Simulation summary

1. Mg$_{9}$LaRh$_{3}$ (#2), neutral Mg vacancy (next to 1 La, 6 Mg and 3 Rh), 26-atom cell: r²SCAN+SOC DOS within ~0.4 eV of E$_{F}$ 0.509 states/eV per atom
2. AuInSn (Cm), Cd substituting for In (site 2 of 4), 1 in 12: TM DOS within ~0.4 eV of E$_{F}$ 0.376 states/eV per atom
3. RuRhNiAl$_{3}$ (#99): PBEsol DOS within ~0.4 eV of E$_{F}$ 0.329 states/eV per atom
4. Ti$_{3}$WSi$_{8}$ (#21), Al on the Si site (next to 9 Si, 4 Ti and 1 W), 1 in 16: SOGGA DOS within ~0.4 eV of E$_{F}$ 0.318 states/eV per atom
5. Nb3Ni (Pm-3n), neutral Nb vacancy, 32-atom cell: PBEsol DOS within ~0.4 eV of E$_{F}$ 1.071 states/eV per atom
6. Pd$_{3}$Se$_{2}$ (#146), Br on the Se site, 1 in 14: MS0 DOS within ~0.4 eV of E$_{F}$ 0.392 states/eV per atom
7. ZrPtPd$_{2}$ (#123), neutral Pt vacancy, 32-atom cell: HSE06 (remark: doubtful: the average over energy may be far from the value at the Fermi level itself, and can even change the other way) DOS within ~0.4 eV of E$_{F}$ 0.353 states/eV per atom
8. Pd5Ag2Bi (C2/m), neutral Bi-on-Ag antisite, 32-atom cell: r2SCAN DOS within ~0.4 eV of E$_{F}$ 0.407 states/eV per atom
9. MoSi2-type Ti$_{2}$Pd (#139), Ge on the Pd site, 1 in 9: PBEsol DOS within ~0.4 eV of E$_{F}$ 0.835 states/eV per atom
10. Zr$_{2}$S (#63): PBEsol (remark: doubtful: the average over energy may be far from the value at the Fermi level itself, and can even change the other way) DOS within ~0.4 eV of E$_{F}$ 0.601 states/eV per atom
11. CuCd$_{6}$InO$_{8}$ (#111), Ga on the Cd site (site 3 of 3), 1 in 12: r²SCAN+D4 DOS within ~0.4 eV of E$_{F}$ 0.191 states/eV per atom, cell spin magnetic moment 0.122 μ_B, maximum local spin moment 0.071 μ_B
12. SrAu3Ag2 (P6/mmm), Li substituting for Au, 1 in 18: BEEF-vdW DOS within ~0.4 eV of E$_{F}$ 0.375 states/eV per atom
13. Mn$_{3}$CrGa$_{2}$ (#38): vdW-DF-cx DOS within ~0.4 eV of E$_{F}$ 0.869 states/eV per atom
14. Hf$_{3}$Zr$_{2}$C$_{2}$N$_{3}$ (#8), neutral Zr vacancy (next to 3 C and 3 N), 30-atom cell: PBEsol DOS within ~0.4 eV of E$_{F}$ 0.211 states/eV per atom
15. Fe$_{5}$Ag$_{4}$Ni (#47): HISS DOS within ~0.4 eV of E$_{F}$ 0.311 states/eV per atom, degree of spin polarisation around E$_{F}$ -35.17 %, maximum local spin moment 3.368 μ_B
16. Ba$_{2}$Ga$_{3}$Al (#69), Zr on the Ba site (next to 4 Al and 8 Ga), 1 in 8: PBEsol DOS within ~0.4 eV of E$_{F}$ 0.678 states/eV per atom